First-principles data

In3AlAs3Bi (Amm2, orthorhombic), Si_Bi defect, 1 in 4 | PET-OMat-S (machine-learned potential) | ΔE_sub: 0.11 eV
ferroelectric lithium tantalate, (11-20) facet, 5.1 Å film | LDA | surface formation energy: 1.37 J/m²
wolframite-type manganese tungstate, (001) facet, 7.5 Å film | GGA-PBEsol | net magnetic moment μ: 0.83 μB per atom
rhombohedral lithium niobate (R3c, rhombohedral), Cl_O defect, 1 in 24 | LDA (remark: doubtful: the moment doesn't fit the electron count, so bands are partly filled on this k-mesh) | total magnetization of the cell: 0.733 Bohr magnetons | largest atomic spin magnetic moment: 0.262 Bohr magnetons